According to PBEsol ΔSCF on r2SCAN+rVV10 geometries, a C atom (in C5H7O; bonded to 2 C, and to 3 Ti of the surface) of reacted acetylacetone (enol) (split into C5H7O (on Ti), O (on Ti) and H (on Ti)) on clean (0001) surface of titanium (0.84 nm⁻² coverage) (remark: its lab check passed, but had no case like this; other products may be lower) has an EB(C 1s) (EF = 0, calibrated to one experimental line) of 283.82 eV.

At the one-shot HSE06 on r2SCAN+rVV10 orbitals and geometries level, a self-standing TiO2(111) film of 4 cationic layers derived from the bulk brookite structure (indices for (a, b, c) = (9.2, 5.4, 5.1) Å, 4 HF(ads) per 74 Å² on each side) (remark: not checked against measurements; sensitive to the arrangement of H) shows a change in ionization potential relative to the bare film (from the bulk VBM, averaged over both surfaces) of 0.53 eV.

At the r²SCAN level, a Ga atom (with a share of the trapped electrons; neighbours O at 1.85, 1.88 and 1.90 Å; nearest metal In at 2.62 Å; 2.1 Å from the defect) at an O vacancy holding one H (charge -1; as H on metal; the missing O was bonded to 1 In and 2 Ga; nearest metals In at 1.5 Å, Ga at 2.1 Å, Ga at 2.1 Å, In at 3.2 Å and Ga at 3.4 Å) in amorphous In-Ga mixed oxide with a molar In-to-Ga ratio of 2:1 (remark: not checked against measurements; a learned potential made the glass; the structure isn't a minimum in HSE06; it may ionize in a larger cell; metals trap two of the electrons, and in HSE06 such forms are almost never as stable as charge +1; without the cell's charged background, about 0.2 eV higher per unit of positive charge; with the core hole its sign may differ) shows an initial-state Ga 1s core-level binding energy shift relative to the Ga average in the defect-free film of -0.14 eV and an initial-state ΔBE(Ga 1s) vs. the same atom without the defect of -0.03 eV.

According to harmonic transition-state theory on r2SCAN+rVV10//rev-vdW-DF2, the reaction Ir(hfac)(CO)2* → Ir(CO)2* + hfac* on Ir(111) precovered with 11.2 Al per nm² (1.61 nm² cell, hfac: hexafluoroacetylacetonate) (remark: the same calculation in rev-vdW-DF2 missed its lab check on clean surfaces' barriers; the surface itself rearranges; it may split as it lands; the search may have missed a lower arrangement of the layer; the saddle is mainly another motion than the bond's breaking; may be too fast, as any rise to the separated fragments isn't counted; further bonds break past the saddle) has a 200 °C forward rate constant, log10(k/s⁻¹) of 10.9, a 300 °C forward rate constant, log10(k/s⁻¹) of 11.2 and a 400 °C forward rate constant, log10(k/s⁻¹) of 11.5.

According to RPBE//r2SCAN+rVV10, the reaction Ca* + Htfac(g) → Ca(tfac)* + H* (on O) (tfac = trifluoroacetylacetonate) at a top Ca atom (originally bonded to 5 O) on clean CaO(100) surface (1.37 nm² supercell) (remark: not checked against measurements) has a reaction energy of ligand uptake of -1.15 eV.

According to r²SCAN, interstitial H in amorphous In-Sn-Zn oxide (In:Sn:Zn = 3:1:2) (mean over samples) (remark: a learned potential made the glass; not checked against measurements; the RPA puts such levels lower in energy) has a depth of the (+1/-1) level below the conduction band edge with each charge state at its most stable site and only the hydride counted at -1 of -1.34 eV.

According to r²SCAN, Sn substituting for Ta (Sn_Ta) in LiNbO3-type lithium metatantalate (remark: this charge state isn't settled) has a minimum Sn–O interatomic distance in charge state +3 of 1.94 Å and a Sn dopant offset from the lattice site at q = +3 of 0.31 Å.

At the LAK ΔSCF on r2SCAN geometries level, a Zn atom (neighbours O at 1.96, 2.03, 2.05 and 2.25 Å; H at 1.77 Å; nearest metal In at 2.95 Å; 1.77 Å from the defect) at an O vacancy holding one H (charge -1; as H on metal; the missing O was bonded to 2 In, 1 Ga and 1 Zn; nearest metals In at 1.8 Å, Zn at 1.9 Å, Ga at 2.3 Å, In at 2.6 Å and Zn at 3.0 Å) in glassy InGaZnO4 (remark: not checked against measurements; a learned potential made the glass; it may ionize in a larger cell; metals trap two of the electrons, and in HSE06 such forms are almost never as stable as charge +1; without the cell's charged background, about 0.2 eV higher per unit of positive charge) shows a core-electron binding energy shift ΔCEBE of Zn 2p from the Zn mean in the defect-free film of -0.56 eV.

At the ωB97X-D3(BJ) level, the protolytic elimination of HBr from ScBr3 + H2O2 to form Sc(OOH)Br2 in the gas phase shows a ΔS_rxn at 298 K and 1 bar of -6.6 J/(mol K) and a zero-point energy correction to the reaction enthalpy of -9.7 kJ/mol.

At the HSE level, interstitial B in GaAl3P4 [P-43m] (an ordered alloy) shows a minimum B–P interatomic distance in charge state +3 of 1.97 Å, a minimum B–P interatomic distance in charge state +1 of 1.89 Å, a minimum B–P interatomic distance in charge state 0 of 1.89 Å and a minimum B–P interatomic distance in charge state -1 of 1.83 Å.

According to r2SCAN with half a core hole, an O atom (neighbours Ga at 1.85 Å (which has 4 O), Ga at 1.90 Å (3 O), Ga at 1.93 Å (4 O); 2.2 Å from the defect) at an O vacancy (charge 0; the missing O was bonded to 4 Ga; nearest metals Ga at 1.8 Å, Ga at 2.1 Å, Ga at 2.3 Å, Ga at 2.3 Å and Ga at 3.2 Å) in amorphous In-Ga mixed oxide with a molar In-to-Ga ratio of 1:2 (1 eV broadening, energies calibrated against the measured ZnO peak) (remark: not checked against measurements; a learned potential made the glass) has an O K-edge XANES peak height (absolute cross section, peak 1 of 2) of 1.38 Mb and an O K-edge XANES peak height (absolute cross section, 2nd of 2 peaks) of 0.83 Mb.

According to r2SCAN+rVV10, the band of the O-H stretch of weakly hydrogen-bonded OH bonded to Si (the lower in wavenumber of 2 such; one mode per cell) at the reacting site after the step Hf-O-H* + AlMe3 → Hf-O-AlMe2* + CH4 (earlier: HfCl4 binds at O-H and loses Cl as HCl, then H2O replaces the grafted group's Cl with OH, releasing HCl (three times)) on α-cristobalite SiO2(101) surface with 4.9 single silanol groups per nm² (1.6 nm² surface cell) (remark: not checked against measurements; the product may have lower forms) has an infrared intensity I⊥ (per cell, field perpendicular to the surface plane) of 150 km/mol.

According to HSE06-D3(BJ)//r2SCAN+rVV10, the reaction SiH2Cl* → SiHCl* + H* (decomposition of an adsorbed fragment; the group's H moves to a surface Ge atom that is three or more bonds from its site, and its Si atom bonds to a surface Ge atom that is two bonds from its site) at the two atoms of one dimer (Ge-SiH2Cl and Ge-Cl) on clean Ge(001)-(2×1) apart from the reaction site (2.56 nm² supercell) (remark: not checked against measurements; a state with two lone dangling bonds may have a lower, spin-polarized form; other bonds change too; the reference surface relaxed to a lower form) has a ΔrE of 0.50 eV.

At the G0W0@ωB97X-D3(BJ)//ωB97X-D3(BJ) level, gaseous GeCl2(NH2) (name: amidodichlorogermanium) (remark: not checked against measurements) shows a binding energy of the occupied level numbered 13 from the HOMO, degenerate sets counted once of 17.7 eV, a binding energy of the occupied level numbered 14 from the HOMO, degenerate sets counted once of 18.1 eV, a binding energy of the occupied level numbered 15 from the HOMO, degenerate sets counted once of 24.8 eV, a binding energy of the occupied level numbered 16 from the HOMO, degenerate sets counted once of 25.4 eV and a binding energy of the occupied level numbered 17 from the HOMO, degenerate sets counted once of 27.5 eV.

According to rev-vdW-DF2, a bilayer of GaSe-type GaInSe2 (Se-Ga-In-Se from the bottom) on SnSe2 sliding from AbC AccA to AbC BaaB stacking (stacking notation starts at the bottom, capitals mark anions, common in-plane lattice imposed on the layers) (remark: not checked against measurements) has a lattice constant a of 3.871 Å, a change in the vacuum-to-vacuum electric potential difference, top minus bottom of -98.2 mV and a 2D ferroelectric polarization (half the magnitude of the out-of-plane dipole change per area on switching) of 0.435 pC/m.

At the LDA on r2SCAN+rVV10 geometries level, a shorted capacitor of tetragonal (P4mm) PbZr0.5Ti0.5O3 (001) between O-ended IrO2(101) electrodes (11 cation planes thick, ending in PbO, ordered alloy, rutile IrO2 strained to fit the film, single domain) (remark: the same calculation in HSE06 missed its lab check; the electrode is strained by up to 5.9%; an interface reacted) shows a Φn (P pointing away from the interface) of 1.39 eV, an n-type SBH (polarization into the interface) of 0.97 eV, a φBp at the interface where P points from the electrode into the film of 0.95 eV and a hole barrier Φh at the interface with positive bound polarization charge of 1.37 eV.

According to r2SCAN with a full core hole, an O atom (neighbours In at 2.03 Å (which has 6 O), In at 2.05 Å (6 O), In at 2.10 Å (6 O)) in amorphous In-Ga-Zn oxide (In:Ga:Zn = 3:1:1) (defect-free, quenched sample 8, 1 eV broadening, energy scale calibrated to ZnO's measured peak) (remark: such values missed their lab check; a learned potential made the glass) has an oxygen K-edge XAS onset (0.25 Mb cross-section threshold) of 531.48 eV, an O K-edge XAS intensity-weighted average energy (IWAE, 528–548 eV) of 538.56 eV, an energy position of peak 1 of 4 in the O K-edge X-ray absorption near-edge structure of 532.9 eV, an O K-edge NEXAFS peak energy (2nd peak out of 4) of 535.2 eV, an energy of the 3rd of 4 peaks in the O K-edge XAS spectrum of 538.1 eV and an O K-edge XAS peak position (4th of 4 peaks) of 540.5 eV.

According to transition-state theory on rev-vdW-DF2//r2SCAN+rVV10, the reaction O-GaMe2* + H2O → O-GaMe(OH)* + CH4 (co-reactant's ligand exchange; following O-H* + GaMe3 → O-GaMe2* + CH4; the grafted Ga is bonded to one O and one OH of the surface) on hydroxylated α-Al2O3(0001) with 15.3 bridging OH per nm² (cell area 1.37 nm²) (remark: r2SCAN+rVV10 missed its lab check on barriers) has a common logarithm of the rate coefficient in s⁻¹ for reaction from the adsorbed state at T = 300 °C of 4.4 and a common logarithm of the rate coefficient in s⁻¹ for reaction from the adsorbed state at T = 400 °C of 5.8.

At the r2SCAN+rVV10 level, initially bare Ru(10-10), after adsorbing 17.4 N per nm² (0.92 nm² cell) (remark: a rebuilt layer, which a real surface needn't reach; from a provisional projection; r2SCAN+rVV10's magnetism here may be an artefact) shows an ICOHP_avg before modification (unbroken backbonds to Ru neighbors, lifted surface Ru coordinated to 3 added N) of -1.68 eV and an average ICOHP of the intact back bonds to Ru after modification, for a lifted surface Ru atom bonded to 3 added N of -0.83 eV.

At the HSE level, V_O with added H near the a-ZrO2/a-SiO2 interface (z = 0.3 Å into amorphous ZrO2, with z = 0 at interface 1) (remark: one site in one model) shows a net spin moment, q = 0 of 1 Bohr magnetons, a nearest-neighbor distance of the H atom, to Si, charge state 0 of 1.492 Å, a partial charge of the hydrogen atom from intrinsic atomic orbitals, charge state 0 of -0.21 e and a Hirshfeld spin moment of the Zr atom carrying the most spin, charge state 0 of 0.53 Bohr magnetons.

According to LAK on r2SCAN geometries, Ge:V (Fd-3m, 3.12 at.% substitutional, N_V = 1.4×10²¹ cm⁻³) (periodic dopants in the neutral charge state, undoped r2SCAN lattice vectors, spin-orbit effects omitted, bottom of the conduction band taken at L) (remark: the same calculation in HSE06 missed its lab check; the mass is rough, as the band is strongly mixed) has a hole optical mass of 0.488 m0 and an unscreened free-carrier plasma energy of 1.96 eV.

According to RPBE ΔSCF on r2SCAN+rVV10 geometries, a surface Co atom (bonded to 9 Co, and to Ru of the adsorbate; 0.1 Å above the adsorbate-free surface's top heavy atom; one of 2 alike) beside intact adsorbed (benzene)(1,3-cyclohexadiene)ruthenium on clean (0001) surface of cobalt (1.19 nm⁻² coverage) (remark: its lab check passed, but had no case like this; partly dissociated, with a bond stretched by over 18%; about the mean of a spin-split line) has a Co 2p3/2 chemical shift referenced to the substrate's own Co 2p3/2 line of -0.14 eV.

At the RPBE level, a single Co adatom on Ta(110) under 3% of biaxial compression (remark: not checked against measurements; functionals disagree on its spin) shows an adatom migration barrier for hopping in the most favourable direction of 0.489 eV.

At the PBE0-D3(BJ)/SMD//B3LYP-D4 level, F⁻ attack, with NH4⁺, on the Si-Si bond of SiHF-Si in water, at an edge site of a ten-atom Si cluster capped with H that models a Si(100) surface (3 extra explicit H2O, [preassociated etchant] = 1 M, associative mechanism) (remark: this method missed its lab check; B3LYP-D4 and ωB97M-V disagree, so the saddle may be misplaced) shows a maximum Gibbs energy rise from the reactants or any minimum to a later transition state at 25 °C of 65.3 kJ/mol and a log10 of the Eyring rate constant per bond (s⁻¹) at 25 °C and 1 M preassociated etchant of 1.3.